Formula, Case, Functional, Remark, Isotropic ¹⁷O hyperfine coupling a [MHz], Axial ¹⁷O hyperfine coupling b (A∥ = a + 2b) [MHz], Quadrupole coupling eQVzz/h of ¹⁷O [MHz], Net spin on the atom (in its Voronoi cell) [electrons]
low quartz (silicon dioxide), "Si_i, charge +1, spin 1/2, about C1 symmetry, nucleus: O with 2 Si at 1.60 to 1.64 Å, 2.78 Å from the atom with the most spin", PBEsol on HSE06 geometries, the state is in doubt, -33.3, -7.41, -5.03, 0.068